Simulation summary

We ran DFT-PBEsol on the band of the bend of OH bonded to Si (mixed with the Si-O stretch of OH bonded to Si; the lower in wavenumber of 2 such; 2 modes per cell) at the reacting site before the step O-H* + MoOCl4 → O-MoOCl3* + HCl on α-cristobalite SiO2(101) with a single-silanol density of 4.9 nm⁻² (A_cell = 1.6 nm²) (remark: not checked against measurements) and found that its infrared intensity (per cell, field normal to the surface) is 180 km/mol.
We ran rev-vdW-DF2 on the band of the O-H stretch of OH bonded to Si (3 modes per cell) at the reacting site before the step O-H* + HfCl4 → O-HfCl3* + HCl on dimerized Si(100)-(2×1) slab with one Si–OH and one Si–H bond per dimer (all Si–OH on the same side of the row) (A_cell = 1.2 nm²) (remark: not checked against measurements) and found that its infrared intensity (per cell, field normal to the surface) is 50 km/mol.
We ran r2SCAN+rVV10 on the band of the Ru-N stretch of NH bonded to C and Ru (one mode per cell) at the reacting site after the step aniline → NHPh* + H* (aniline dissociates at a bond to H) on bare (0001)-oriented Ru (A_cell = 1.0 nm²) (remark: not checked against measurements; the product may have lower forms) and found that its infrared intensity (per cell, field normal to the surface) is 2.4 km/mol.
When the band of the bend of OH bonded to two Hf (the 3rd highest in wavenumber of 4 such; one mode per cell) at the reacting site after the step O-H* + SiMe3(NMe2) → O-SiMe3* + HNMe2 on hydroxylated m-HfO2(-111) surface (OH coverage: 2.3 nm⁻² terminal, 2.3 nm⁻² bridging) (A_cell = 1.3 nm²) is calculated with DFT-PBEsol (remark: not checked against measurements; the product may have lower forms; rough, from few k-points), the infrared intensity (per cell, summed over both in-plane directions) is 170 km/mol.
When the band of the Si-H stretch of SiH bonded to three C (3 modes per cell) at the reacting site after the step Si-H* + SiMe3(NMe2) → Si-SiMe3* + HNMe2 on 4H-SiC(0001) with one Si–H bond at every outermost Si atom (A_cell = 1.0 nm²) is calculated with DFT-PBEsol (remark: not checked against measurements; the product may have lower forms), the infrared intensity (per cell, field normal to the surface) is 8.9 km/mol.
When the band of the Mo-N stretch of NH bonded to Al and Mo (mixed with the Al-N stretch of NH bonded to Al and Mo; bend of NH bonded to Al and Mo; one mode per cell) at the reacting site after the step N-H* + MoO2Cl2 → N-MoO2Cl* + HCl on (10-10) face of AlN whose topmost Al atoms each carry one NH2 and whose topmost N atoms each carry one H (A_cell = 0.9 nm²) is calculated with r2SCAN+rVV10 (remark: not checked against measurements; the product may have lower forms), the infrared intensity (per cell, field normal to the surface) is 53 km/mol.
We ran r2SCAN+rVV10 on the band of the rock of SiH2 bonded to Ge and Si (mixed with the rock of SiH3 bonded to Si; one mode per cell) at the reacting site after the step Si2H6(g) → Si2H5* + H* (at neighbouring atoms of two dimers in one row (bare Ge and bare Ge)) on clean Ge(001)-(2×1) surface (A_cell = 2.6 nm²) (remark: not checked against measurements; this method's intensities are noisy on Si and Ge, and weak ones by twofold or more; the product may have lower forms) and found that its infrared intensity (per cell, field normal to the surface) is 0.1 km/mol.
We ran r2SCAN+rVV10 on the band of the Si-C stretch of CH3 bonded to Si (mixed with the skeletal bend at Si bonded to C and three N; the higher in wavenumber of 2 such; one mode per cell) at the reacting site after the step N-H* + SiMe2(NMe2)2 → N-SiMe(NMe2)2* + CH4 on β-Si3N4(0001) with 6.0 NH2 and 6.0 NH per nm² (1.5 nm² cell) (remark: not checked against measurements; the product may have lower forms) and found that its infrared intensity (per cell, field normal to the surface) is 0.9 km/mol.
When the band of the N-H stretch of hydrogen-bonded NH3 bonded to Ga (the 3rd highest in wavenumber of 3 such; 3 modes per cell) on GaN(0001) with three NH2 and one NH3 per four surface Ga atoms (one adsorbate on each) (A_cell = 1.0 nm²) is calculated with rev-vdW-DF2 (remark: not checked against measurements; the slab has an unscreened polarization field), the infrared intensity (per cell, field normal to the surface) is 1.6 km/mol.
We ran r2SCAN+rVV10 on the band of the bend of OH bonded to two Al (the 3rd highest in wavenumber of 3 such; one mode per cell) at the reacting site before the step O-H* + Hf(MeCp)2Me(OMe) → O-Hf(MeCp)2(OMe)* + CH4 on hydroxylated α-Al2O3(0001) surface with 15.3 bridging OH groups per nm² (A_cell = 1.4 nm²) (remark: not checked against measurements; less sure, as it couples to atoms that were held) and found that its infrared intensity (per cell, field normal to the surface) is 1.6 km/mol.
We ran DFT-PBEsol on the band of the in-plane vibration of H bonded to three W (the lower in wavenumber of 2 such; one mode per cell) at the reacting site before the step Cl* + H* → HCl (earlier: HCl dissociates at a bond to H) on bare W(110) (1.1 nm² cell) (remark: not checked against measurements) and found that its infrared intensity (per cell, field normal to the surface) is 0.0 km/mol.
We ran DFT-PBEsol on the band of the O-H stretch of OH bonded to two Zr (5 modes per cell) at the reacting site before the step O-H* + HfCl4 → O-HfCl3* + HCl on hydroxylated monoclinic ZrO2(-111), with 4.5 bridging OH per nm² (1.3 nm² cell) (remark: not checked against measurements) and found that its infrared intensity (per cell, field normal to the surface) is 29 km/mol.
We ran r2SCAN+rVV10 on the band of the rock of CH3 bonded to Si (the highest in wavenumber of 3 such; 3 modes per cell) at the reacting site after the step O-H* + SiMe3(NMe2) → O-SiMe3* + HNMe2 on OH-terminated wurtzite ZnO(0001) (5.6 bridging OH nm⁻²) (A_cell = 1.1 nm²) (remark: not checked against measurements; the slab has an unscreened polarization field; the product may have lower forms) and found that its infrared intensity (per cell, field normal to the surface) is 5.4 km/mol.